Calculated properties

CH2CNCH(ads) → CH2CN(ads) + CH(ads) on mixed-terminated (Co/Si) CoSi2(110); harmonic transition-state theory on r2SCAN+rVV10//rev-vdW-DF2 (remark: the same calculation in rev-vdW-DF2 missed its lab check on barriers); log10(k_f/s⁻¹) at 200 °C: 0.4; log10(k_f/s⁻¹) at 300 °C: 2.6; log10(k_f/s⁻¹) at 400 °C: 4.2; log10 of the reverse rate constant in s⁻¹ at 300 °C, per site at unit coverages: 2.3
reaction Hf(cyclo[C(CH2)CHCHCHCH])(CH3O)(MeCp)(CH3)* → Hf(CH3O)(MeCp)(CH3)* + cyclo[C(CH2)CHCHCHCH]* on Hf/N-terminated HfN(100); harmonic transition-state theory on optB88-vdW//rev-vdW-DF2 (remark: the same calculation in rev-vdW-DF2 missed its lab check on barriers; an adsorbate's ring lies on the surface, and has nearly left its metal; the saddle has no imaginary mode on a rigid slab); log10(k_f/s⁻¹) at 200 °C: 9.7; log10(k_f/s⁻¹) at 300 °C: 10.4; log10(k_f/s⁻¹) at 400 °C: 10.9
amorphous InZnO_x (In/Zn = 1/1), Zn atom (bonded to 4 O; 2.62 Å from the defect) at interstitial H (charge +1; as a hydroxyl; nearest metals Zn at 2.5 Å, Zn at 2.6 Å, Zn at 2.6 Å, In at 2.6 Å and In at 2.8 Å); r2SCAN (remark: not checked against measurements; a learned potential made the glass; without the cell's charged background, about 0.2 eV higher per unit of positive charge; with the core hole its sign may differ); initial-state Zn 1s core-level binding energy shift relative to the Zn average in the defect-free film: -0.09 eV; initial-state contribution to the Zn 1s binding energy shift, referenced to the same atom with no defect present: 0.26 eV
amorphous In-Ga-Zn-O (In:Ga:Zn = 2:1:2), O atom (bonded to 3 In and 1 Zn; 3.79 Å from the defect) at interstitial H (charge +1; as a hydroxyl; nearest metals Zn at 2.4 Å, Zn at 2.4 Å, In at 2.5 Å, In at 2.6 Å and Ga at 2.7 Å); HSE06 on r2SCAN geometries (remark: such values missed their lab check; a learned potential made the glass); C_Q(¹⁷O): 2.57 MHz
wurtzite AlN (P63mc), substitutional Zr impurity at the Al site paired with a substitutional O impurity at the N site (Zr_Al–O_N), charge +1, spin 1/2, about Cs symmetry, nucleus: Al with 4 N at 1.88 to 1.90 Å, 3.28 Å from the atom with the most spin, mean of 2 alike; HSE06 (remark: the isotropic part lacks core polarization); principal ²⁷Al hyperfine coupling of smallest magnitude: 2.60 MHz; ²⁷Al principal hyperfine constant A_ii (middle in magnitude): 3.53 MHz; largest-magnitude principal value of the ²⁷Al hyperfine tensor: 5.32 MHz
one Zr atom on a free-standing octahedral (1T) HfSe2 monolayer missing one Se atom from its upper face; RPBE on r2SCAN+rVV10 geometries (remark: the same calculation in r2SCAN+rVV10 missed its lab check; a site away from the opening is lower); binding energy at the most stable site, relative to the free atom (positive = bound): 4.52 eV; energy of the lowest-energy site referenced to the adatom on the pristine sheet: -0.13 eV
amorphous In-Ga-Zn-O (In:Ga:Zn = 1:3:2), Ga atom (neighbours O at 1.82, 1.85 and 1.85 Å; H at 1.67 Å; nearest metal Ga at 2.98 Å; 1.67 Å from the defect) at an O vacancy holding one H (charge +1; as H on metal; the missing O was bonded to 3 Ga; nearest metals Ga at 1.8 Å, Ga at 1.8 Å, Ga at 3.3 Å, Ga at 3.4 Å and Ga at 3.4 Å); r2SCAN ΔSCF (remark: not checked against measurements; a learned potential made the glass; without the cell's charged background, about 0.2 eV higher per unit of positive charge); Ga 2p core-level binding energy shift relative to the Ga average in the defect-free film: 0.62 eV
c-BN, Mg interstitial defect (Mg_i), neutral; PBEsol (remark: from a small supercell, whose images affect the defect strongly); minimum magnesium–nitrogen separation r_min: 1.76 Å; k_stretch(Mg–N) for the nearest N: 25.5 eV/Å²; minimum magnesium–boron separation r_min: 1.84 Å; k_stretch(Mg–B) for the nearest B: 20.7 eV/Å²; distance from Mg to each of its 2nd to 3rd closest N neighbors: 1.85 Å; bond-stretching force constant between magnesium and each of its 2nd to 3rd closest nitrogen atoms: 15.1 eV/Å²
lone Ge ad-atom on Ta(100); transition-state theory on r2SCAN+rVV10 (remark: this method missed its lab check on barriers); jump rate per path along the easiest diffusion direction at 25 °C: 5.2e-25 s⁻¹; jump rate per path along the easiest diffusion direction at 100 °C: 1.4e-17 s⁻¹; jump rate per path along the easiest diffusion direction at 250 °C: 4.1e-09 s⁻¹; jump rate per path along the easiest diffusion direction at 400 °C: 0.00020 s⁻¹
lone W ad-atom on Pt(100); RPBE (remark: the same calculation in r2SCAN+rVV10 missed its lab check on barriers; the adatom is metastable, as it's lower once it enters or rearranges the surface; it may sink or react before it hops); lowest hopping diffusion barrier: 2.216 eV; exchange-mechanism migration barrier of the adatom at the surface: 0.008 eV
cubic C (Fd-3m), Na interstitial defect (Na_i), charge -1, no free-carrier scattering, 1e20 defects/cm³; PBEsol (partly with r2SCAN force constants) + T-matrix and Boltzmann transport (remark: the same calculation in r2SCAN missed its lab check on dopants that give free carriers; from a small supercell, whose images affect the defect strongly); κ_L at 200 K: 950 W m⁻¹ K⁻¹; κ_L at 400 K: 378 W m⁻¹ K⁻¹; κ_L at 600 K: 317 W m⁻¹ K⁻¹
O interstitial near the amorphous La2O3/amorphous SiO2 interface, 3.3 Å into the amorphous La2O3 from interface 1, bonded to 3 La + 1 O at charge 0, bonded to 4 La at charge -2; HSE06 (remark: one site in one model; shallow levels aren't counted; the defect moves or rebonds away from this site); most stable defect charge state with the Fermi energy at the amorphous La2O3 valence-band edge: 0.00 e; q(E_F = E_CBM), a-La2O3: -2 e